Ti2N2S in P-3m1; DFT-r2SCAN; density 4.28 g/cm³; cohesive energy 5.97 eV/atom; states at Fermi level 0.03 per eV per atom
K3CuO in Pm-3m, cubic; r2SCAN+rVV10; density 2.29 g/cm³; energy above competing phases 274 meV/atom; cohesive energy 2.41 eV/atom
AcOCl in P4/nmm, tetragonal; DFT-r2SCAN; density 7.14 g/cm³; energy above competing phases -235 meV/atom; cohesive energy 6.07 eV/atom [observed: density 7.23 g/cm³ (298 K)]
SnCO3 in R-3c, rhombohedral; DFT-r2SCAN; density 4.20 g/cm³; energy above competing phases 230 meV/atom; cohesive energy 5.18 eV/atom
CsScO2 in P2_1/m, monoclinic; DFT-r2SCAN; density 4.04 g/cm³; energy above competing phases 62 meV/atom; cohesive energy 5.45 eV/atom
ZrVGe in I4/mmm, tetragonal; DFT-r2SCAN; density 6.94 g/cm³; energy above competing phases -87 meV/atom; cohesive energy 5.50 eV/atom; states at Fermi level 0.34 per eV per atom
ReIrSi3 in P-4c2, tetragonal; DFT-r2SCAN; density 10.68 g/cm³; cohesive energy 6.18 eV/atom
Ir2ZnB in P6_3/mmc, hexagonal; DFT-r2SCAN; density 15.58 g/cm³; energy above competing phases 29 meV/atom; cohesive energy 5.76 eV/atom; states at Fermi level 0.35 per eV per atom
Ba3Tb8HgPd4O20 in I4/m, tetragonal; DFT-r2SCAN; density 8.74 g/cm³; energy above competing phases 40 meV/atom
KCd2IO6 in R3, rhombohedral; DFT-r2SCAN; density 5.65 g/cm³; energy above competing phases -4 meV/atom; cohesive energy 3.16 eV/atom
EuGd2O4Cl in I-4m2, tetragonal; DFT-r2SCAN; density 6.38 g/cm³; cohesive energy 6.20 eV/atom
ZnAl2O4 spinel in Fd-3m, cubic; r2SCAN+rVV10; density 4.65 g/cm³; energy above competing phases -66 meV/atom; cohesive energy 5.89 eV/atom [observed: density 4.58 g/cm³ (293 K)]